Calculated properties

1. RbK2Ni2F7 [I4/mmm]: DFT-r2SCAN largest spin moment on one atom 1.730 μB
2. rhombohedral Hf$_{7}$CN$_{6}$ [R-3m, No. 166], -2% equibiaxial strain in (0001): DFT-PBEsol density of states within about 0.4 eV of the Fermi level 0.266 states/eV per atom, energy relative to the unstrained cell 14.67 meV/atom, mean in-plane stress, positive in tension -10.57 GPa